r2SCAN ΔSCF on HSE06 geometries run on coherently strained Si0.5Ge0.5 on (001) silicon, Ge atom (bonded to 4 Si at 2.40 to 2.60 Å; 3.6 Å from the defect's centre; 0.9 Å into the Si0.5Ge0.5 from the interface) at a Si vacancy (charge -2; 3.5 Å into the Si0.5Ge0.5 from the interface) in a stack (remark: atoms' shifts narrowly missed their lab check; one small model of the interface) finished: Ge 2p binding energy shift referenced to the average in the interior of defect-free Si0.5Ge0.5 = -0.81 eV